DFT results

formula & symmetry & system & theory & Bi nearest-neighbour distance at the dislocation core [Å] & Löwdin atomic charge of Bi at the dislocation core [e] & distance from the dislocation core center to the most stable site [Å] & excess Voronoi volume of its most stable site in the clean dislocation core [%] \\
\hline
cubic Ta & Im-3m, #229 & substitutional Bi on the Ta site at the 1/2⟨111⟩ edge dislocation, Burgers vector 1/2⟨111⟩, line along ⟨112⟩, glide plane (110), one defect per 8.0 Å of line & DFT-PBEsol & 2.89 & -0.07 & 1.9 & 11.5 \\